Simulation summary

layered perovskite F4K2Mg
functional: HSE06
calculated least direct gap: 8.99 eV

Mg2TeSe in R3m
functional: HSE06
calculated least direct gap: 2.61 eV